r²SCAN predicts that Ga₂AlB₂As₅ [R3m, no. 160] (R3m configuration, 30% heteroatomic pairs) has a hole mass (harmonic mean over directions) of 0.197 m_e and an energy relative to the R3m order with 40% unlike pairs of 2.222 meV/atom. SevenNet-l3i5+D3(BJ) (machine-learned potential) gives CrVO4-type gallium orthophosphate a bulk modulus of 110 GPa. GGA-PBEsol predicts that Hf₂Ti₂MoIr₃ [I4̄m2, no. 119] (under biaxial strain of +1% in the (001) plane, other dimensions fixed) has an energy relative to the unstrained cell of 4.674 meV/atom and a mean in-plane stress, positive in tension of 4.928 GPa. LDA predicts that rock-salt niobium(IV) carbide (under biaxial strain of +1.6% in the (110) plane, other dimensions fixed) has a density of states within about 0.2 eV of the Fermi level of 0.385 states/eV per atom and a mean Fermi velocity of 7.727 10⁵ m/s. PET-OMat-S (machine-learned potential) gives SrBaBi [I4/mmm, no. 139] an elastic constant C44 of 15.47 GPa, a Poisson's ratio (Hill average) of 0.205, a longitudinal speed of sound in a polycrystal of 2.756 km/s, a transverse speed of sound in a polycrystal of 1.680 km/s and an elastic Debye temperature of 158.1 K. MACE-MPA-0 (machine-learned potential) predicts that MnZn3Pt12 [Im-3m] has a lowest optical phonon at the zone centre (negative if imaginary) of 50.27 cm⁻¹. r²SCAN gives ScNiGa [P6̄2m, no. 189] (lattice fixed to that of ScPdGa) a density of states within about 0.2 eV of the Fermi level of 0.724 states/eV per atom. HSE06 predicts that Ca₂PtO₄ [Cmmm, no. 65] (6 GPa) has a lattice constant a of 6.654 Å, a lattice constant b of 9.079 Å, a lattice constant c of 3.181 Å, a density of 5.862 g/cm³, a mean distance to the nearest neighbour of 2.114 Å and a shortest distance from Pt to its first shell of neighbours of 2.038 Å.